First-principles data

PBEsol gives Cu4 P1 (I4/m) a K_0 of 157 GPa.
MACE-MPA-0+D3(BJ) (machine-learned potential) gives Al1 Bi1 Cd1 S1 (R3m) a K_0 of 56 GPa.
PET-MAD-S 1.6 (machine-learned potential) predicts that Mo3 N5 Nb2 (P-6m2) has a K_0 of 255 GPa.
MACE-MPA-0 (machine-learned potential) predicts that C1 N2 O1 Ti4 (P2/m) has a K_0 of 241 GPa.
PET-OMAD-S (machine-learned potential) gives ordered Cd0.75Zn0.25Pt (I4/mmm) a K_0 of 165 GPa.
HSE06 gives Pd2 Pt1 Zr1 (P4/mmm) a K_0 of 205 GPa.
PET-OMat-S (machine-learned potential) predicts that As1 Ge1 V1 (I4mm) has a K_0 of 121 GPa.
PBEsol gives N2 Nb1 V1 (Imm2) a K_0 of 342 GPa.